## CdInPSe [R3m]
DFT (r2SCAN) results
lattice thermal conductivity in its best direction at 300 K by the Boltzmann equation in r2SCAN: 11.08 W/(m K)

## Cu6ZnFe2Si3S12 [I-4]
DFT (r2SCAN) results
free path beyond which half of the heat is carried at 300 K by the Boltzmann equation in r2SCAN: 157.0 nm
share of the heat-carrying phonons' scattering that is by four-phonon collisions at 300 K by the Boltzmann equation in r2SCAN: 11.4 %